cubic Pd3ThSe4 (Pm-3n, #223) by r2SCAN meta-GGA → ρ 8.24 g/cm^3, decomposition energy ΔEd (compound minus competing phases) 31 meV/atom, cohesive energy of the solid 4.49 eV per atom, density of states at the Fermi level 0.33 per eV per atom
orthorhombic YNbO2(SeO3)2 (Cmce, #64) by r2SCAN meta-GGA → ρ 4.77 g/cm^3, decomposition energy ΔEd (compound minus competing phases) -15 meV/atom, cohesive energy of the solid 5.33 eV per atom
orthorhombic Na4SrPd (Cmcm, #63) by r2SCAN meta-GGA → ρ 2.31 g/cm^3, decomposition energy ΔEd (compound minus competing phases) 18 meV/atom, cohesive energy of the solid 1.88 eV per atom, density of states at the Fermi level 0.42 per eV per atom
hexagonal CaPt2B (P6_222, #180) by r²SCAN+rVV10 → ρ 11.39 g/cm^3, decomposition energy ΔEd (compound minus competing phases) -3 meV/atom, cohesive energy of the solid 6.04 eV per atom, density of states at the Fermi level 0.41 per eV per atom
orthorhombic BaCuO2 (Cmcm, #63) by r²SCAN+U → ρ 5.86 g/cm^3
SrCr2O7 (P21/c), no spin by r2SCAN meta-GGA → ρ 2.59 g/cm^3, cohesive energy of the solid 5.04 eV per atom
LaOTe2 (Cmcm) by r²SCAN+rVV10 → ρ 6.38 g/cm^3, decomposition energy ΔEd (compound minus competing phases) 102 meV/atom, cohesive energy of the solid 5.01 eV per atom, density of states at the Fermi level 0.19 per eV per atom
hexagonal ordered Ga1.25Al1.75O4 (P6_3/mmc, #194) by r2SCAN meta-GGA → ρ 4.39 g/cm^3, cohesive energy of the solid 5.75 eV per atom
cubic Na3BiSe3 (I-43m, #217) by r²SCAN+rVV10 → ρ 4.08 g/cm^3, decomposition energy ΔEd (compound minus competing phases) 80 meV/atom, cohesive energy of the solid 2.95 eV per atom
Na2InIrS4 (R-3m) by r2SCAN meta-GGA → ρ 5.21 g/cm^3, decomposition energy ΔEd (compound minus competing phases) 18 meV/atom, cohesive energy of the solid 3.90 eV per atom
hexagonal Y2Tc3Rh (P6_3/mmc, #194) by DFT (PBEsol) → ρ 8.99 g/cm^3, decomposition energy ΔEd (compound minus competing phases) 8 meV/atom, density of states at the Fermi level 0.64 per eV per atom
hexagonal La3Cu4ScO8 (P6_3/mmc, #194) by r2SCAN meta-GGA → ρ 5.25 g/cm^3, decomposition energy ΔEd (compound minus competing phases) 76 meV/atom, cohesive energy of the solid 5.86 eV per atom
monoclinic Tl2BeSiS4 (C2, #5) by r2SCAN meta-GGA → ρ 4.90 g/cm^3, decomposition energy ΔEd (compound minus competing phases) 36 meV/atom, cohesive energy of the solid 3.84 eV per atom
orthorhombic DyNiGa4 (Cmcm, #63) by r2SCAN meta-GGA → ρ 8.29 g/cm^3, decomposition energy ΔEd (compound minus competing phases) 0 meV/atom, density of states at the Fermi level 0.29 per eV per atom
NaBaAsTe3 (P-3) by r²SCAN+D3 → ρ 4.83 g/cm^3, decomposition energy ΔEd (compound minus competing phases) 73 meV/atom
hexagonal BaAg4Al (P-6m2, #187) by r2SCAN meta-GGA → ρ 7.34 g/cm^3, decomposition energy ΔEd (compound minus competing phases) 64 meV/atom, cohesive energy of the solid 3.02 eV per atom, density of states at the Fermi level 0.48 per eV per atom
monoclinic K2Ni2O3 (P2_1/c, #14) by r²SCAN+U → ρ 3.94 g/cm^3, decomposition energy ΔEd (compound minus competing phases) 113 meV/atom
tetragonal Re5Al3 (P4/nmm, #129) by r2SCAN meta-GGA → ρ 14.83 g/cm^3, decomposition energy ΔEd (compound minus competing phases) 7 meV/atom, cohesive energy of the solid 6.37 eV per atom, density of states at the Fermi level 0.39 per eV per atom
rhombohedral TlAl3Te5 (R32, #155) by r2SCAN meta-GGA → ρ 5.02 g/cm^3, decomposition energy ΔEd (compound minus competing phases) 3 meV/atom, cohesive energy of the solid 3.25 eV per atom
Na2CdSnS4 (Pmn21) by r²SCAN+rVV10 → ρ 3.17 g/cm^3, decomposition energy ΔEd (compound minus competing phases) 58 meV/atom, cohesive energy of the solid 3.35 eV per atom
2H-CuGaO2 by r2SCAN meta-GGA → ρ 6.27 g/cm^3, decomposition energy ΔEd (compound minus competing phases) -7 meV/atom [experimental value: CuGaO2 (R-3m): density = 6.034 g/cm³ (X-ray)]
trigonal Li2Pt3Ga (P-3m1, #164) by r2SCAN meta-GGA → ρ 14.10 g/cm^3, cohesive energy of the solid 4.57 eV per atom, density of states at the Fermi level 0.132 per eV per atom
orthorhombic K2LiAsO4 (Pbca, #61) by r2SCAN meta-GGA → ρ 2.81 g/cm^3, decomposition energy ΔEd (compound minus competing phases) 57 meV/atom, cohesive energy of the solid 4.09 eV per atom
monoclinic Ti3TaFe2NiIrAs4 (Cm, #8) by r2SCAN meta-GGA → ρ 8.87 g/cm^3, decomposition energy ΔEd (compound minus competing phases) 47 meV/atom, cohesive energy of the solid 5.22 eV per atom